Simulation summary

Q: What does r2SCAN give for a Zn atom (neighbours O at 1.84, 1.91 and 1.99 Å; nearest metal Ga at 2.73 Å; 2.75 Å from the defect) at an O vacancy (charge +2; the missing O was bonded to 2 Ga and 1 Zn; nearest metals Zn at 2.8 Å, Ga at 3.0 Å, Ga at 3.1 Å, Ga at 3.1 Å and Zn at 3.1 Å) in amorphous InGaZnO4 of low density (5.24 g/cm³) (remark: not checked against measurements; a learned potential made the glass; includes a lasting rearrangement of the glass; without the cell's charged background, about 0.2 eV higher per unit of positive charge; with the core hole its sign may differ)?
A: The initial-state Zn 1s core-level binding energy shift relative to the Zn average in the defect-free film is 1.13 eV and the initial-state chemical shift of the Zn 1s XPS binding energy from the same atom's defect-free value is 0.49 eV.

Task: estimate the r2SCAN result for a Zn atom (neighbours O at 1.90, 1.96 and 2.03 Å; H at 1.66 Å; nearest metal Zn at 2.71 Å; 1.66 Å from the defect) at interstitial H (charge -1; as H on metal; nearest metals Zn at 1.7 Å, Zn at 1.9 Å, In at 2.5 Å, Zn at 2.6 Å and Zn at 2.7 Å) in a-In-Zn-O (cation ratio In:Zn = 1:5) (remark: not checked against measurements; a learned potential made the glass; usually not the lowest form at this charge; without the cell's charged background, about 0.2 eV higher per unit of positive charge; with the core hole its sign may differ).
Answer: initial-state Zn 1s core-level binding energy shift relative to the Zn average in the defect-free film 0.09 eV and initial-state chemical shift of the Zn 1s XPS binding energy from the same atom's defect-free value 0.29 eV

Q: What does r2SCAN give for a Zn atom (bonded to 4 O; 3.68 Å from the defect) at an O vacancy (charge 0; the missing O was bonded to 1 In, 1 Ga and 2 Zn; nearest metals Zn at 1.5 Å, Ga at 1.7 Å, In at 1.9 Å, Zn at 2.6 Å and Zn at 3.6 Å) in In-Ga-Zn oxide (amorphous, 2:1:2 metal atomic ratio) (remark: not checked against measurements; a learned potential made the glass; with the core hole its sign may differ)?
A: The initial-state Zn 1s core-level binding energy shift relative to the Zn average in the defect-free film is -0.04 eV and the initial-state chemical shift of the Zn 1s XPS binding energy from the same atom's defect-free value is -0.05 eV.

Q: What does r2SCAN give for a Zn atom (bonded to 5 O; to 4 O without the defect; 2.54 Å from the defect) at interstitial H (charge +1; as a hydroxyl; nearest metals In at 2.5 Å, Zn at 2.5 Å, Zn at 2.5 Å, Ga at 2.7 Å and Ga at 3.0 Å) in In-Ga-Zn oxide (amorphous, 3:1:2 metal atomic ratio) (remark: not checked against measurements; a learned potential made the glass; without the cell's charged background, about 0.2 eV higher per unit of positive charge; with the core hole its sign may differ)?
A: The initial-state Zn 1s core-level binding energy shift relative to the Zn average in the defect-free film is 0.13 eV and the initial-state chemical shift of the Zn 1s XPS binding energy from the same atom's defect-free value is 0.26 eV.